DFT results

GGA-PBEsol gives a neutral interstitial O atom in Ge₂PdPt (space group No. 31) (32-atom cell, from the pure elements) an E_f of 0.5 eV.
LDA gives a neutral interstitial O atom in In₃Sb (space group No. 221) (32-atom cell, Sb-rich) an E_f of -2.5 eV.
PW91 predicts that a neutral interstitial Cu atom in AlN₂Sc (space group No. 156) (36-atom cell, from the pure elements) (remark: doubtful: it includes the strain energy of another functional's geometry) has an E_f of 4.3 eV.
r²SCAN gives neutral antisite Sn on the Te sublattice in S₂Sb₂SnTe₂ (space group No. 166) (28-atom cell, from the pure elements) an E_f of -1.0 eV.
GGA-PBEsol gives a neutral vacancy on the O sublattice (4-fold site) in Hf₃O₈Ti (space group No. 121) (24-atom cell, from the pure elements) an E_f of 5.8 eV.
rev-vdW-DF2 gives neutral antisite Ta on the Mo sublattice (site 1 of 2) in Mo₂S₈TaW (space group No. 156) (36-atom cell, from the pure elements) an E_f of -0.5 eV.
PET-OMAD-S (machine-learned potential) gives neutral antisite Ta on the Nb sublattice in C₃NbTaV (space group No. 156) (24-atom cell, from the pure elements) an E_f of -0.2 eV.
MACE-MPA-0 (machine-learned potential) predicts that a neutral vacancy on the In sublattice in calcite-type indium(III) borate (40-atom cell, from the pure elements) has an E_f of 8.6 eV.
PET-OMat-S+D3(BJ) (machine-learned potential) gives a neutral Ge vacancy in Ge2CO2 (space group I-4m2) (25-atom cell, from the pure elements) an E_f of 7.8 eV.
r2SCAN+D3(BJ) predicts that a neutral vacancy on the Se sublattice (site 1 of 5) in Hf₃SSe₅ (space group No. 8) (27-atom cell, from the pure elements) has an E_f of 4.0 eV.
PBE+D3 gives neutral antisite Sb on the As sublattice in Al₂AsGaSb₂ (space group No. 8) (30-atom cell, from the pure elements) (remark: doubtful: it includes the strain energy of another functional's geometry) an E_f of 0.6 eV.
MACE-MPA-0 (machine-learned potential) gives a neutral Mg vacancy in MgCuAl2 (space group Cmcm) (32-atom cell, from the pure elements) an E_f of 1.2 eV.
optB88-vdW predicts that a neutral Mo vacancy in WMoS2Te2 (space group P3m1) (24-atom cell, from the pure elements) (remark: doubtful: it includes the strain energy of another functional's geometry) has an E_f of 3.5 eV.
GGA-PBEsol gives a neutral vacancy on the N sublattice in NZr₂ (space group No. 136) (24-atom cell, N-rich) an E_f of 4.6 eV.
r2SCAN+rVV10 predicts that a neutral vacancy on the Bi sublattice in BiSbSnTe₄ (space group No. 160) (28-atom cell, from the pure elements) (remark: doubtful: it includes the strain energy of another functional's geometry) has an E_f of 1.9 eV.
LDA predicts that a neutral vacancy on the Ag sublattice in tetragonal silver gallium disulfide (32-atom cell, from the pure elements) (remark: doubtful: it includes the strain energy of another functional's geometry) has an E_f of 1.3 eV.
PET-OMat-S (machine-learned potential) gives a neutral vacancy on the Ga sublattice in GaSb (gallium(III) antimonide) (space group No. 156) (36-atom cell, Sb-rich) an E_f of 1.6 eV.
optB88-vdW predicts that a neutral vacancy on the Sb sublattice (site 3 of 4) in Sb₄Se₃Te₃ (space group No. 1) (30-atom cell, from the pure elements) (remark: doubtful: it includes the strain energy of another functional's geometry) has an E_f of 1.1 eV.
r2SCAN+rVV10 predicts that a neutral vacancy on the S sublattice in MnS (manganous sulfide) (space group No. 166) (28-atom cell, Mn-rich) (remark: doubtful: it includes the strain energy of another functional's geometry) has an E_f of 1.9 eV.
SevenNet-0 (machine-learned potential) gives a neutral vacancy on the S sublattice (site 3 of 3) in MoS₃TaTe (space group No. 156) (24-atom cell, from the pure elements) (remark: doubtful: it includes the strain energy of another functional's geometry) an E_f of 2.6 eV.
r²SCAN gives a neutral P-on-Ga antisite in GaAlP2 (space group Pmn21) (under +1.5% of biaxial strain in the (001) plane, 32-atom cell, from the pure elements) (remark: doubtful: it includes the strain energy of another functional's geometry) an E_f of 3.1 eV.
GGA-PBEsol gives a neutral vacancy on the Zr sublattice (4-fold site) in HfO₈TiZr₂ (space group No. 82) (24-atom cell, from the pure elements) (remark: doubtful: it includes the strain energy of another functional's geometry) an E_f of 16.3 eV.
rev-vdW-DF2 gives neutral antisite Sb on the Te sublattice (site 4 of 7) in BiGeSb₃Te₇ (space group No. 156) (36-atom cell, from the pure elements) an E_f of 0.8 eV.
PET-MAD-S 1.6 (machine-learned potential) predicts that a neutral vacancy on the Au sublattice in Al₄AuCu (space group No. 66) (36-atom cell, from the pure elements) has an E_f of 1.5 eV.